Task: estimate the r²SCAN result for Ir-193 Moessbauer spectrometry of ZnIrNbO6 (P4_2nm).
Answer: isomer shift against Ir metal (Ir) -0.20 mm/s, quadrupole splitting (Ir) 3.29 mm/s, field gradient Vzz (Ir) 21.2 ×10²¹ V/m² and field gradient's asymmetry (Ir) 0.14

Task: estimate the r²SCAN result for Ir-193 Moessbauer spectrometry of NiIrO4 (Cmmm).
Answer: isomer shift against Ir metal (Ir) 0.69 mm/s, quadrupole splitting (Ir) 4.94 mm/s, field gradient Vzz (Ir) 29.0 ×10²¹ V/m² and field gradient's asymmetry (Ir) 0.82

Task: estimate the r²SCAN result for Ir-193 Moessbauer spectrometry of Ca4IrBi (C2/c).
Answer: isomer shift against Ir metal (Ir) 1.51 mm/s, quadrupole splitting (Ir) -4.82 mm/s, field gradient Vzz (Ir) -30.7 ×10²¹ V/m² and field gradient's asymmetry (Ir) 0.32

Task: estimate the r²SCAN result for Ir-193 Moessbauer spectrometry of La3IrC4 (C2/m).
Answer: isomer shift against Ir metal (Ir) 1.92 mm/s, quadrupole splitting (Ir) -9.29 mm/s, field gradient Vzz (Ir) -59.8 ×10²¹ V/m² and field gradient's asymmetry (Ir) 0.22

Q: What does r²SCAN give for Ir-193 Moessbauer spectrometry of pyrochlore Ca2Ir2O7?
A: The isomer shift against Ir metal (Ir) is -0.24 mm/s and the field gradient's asymmetry (Ir) is 0.01.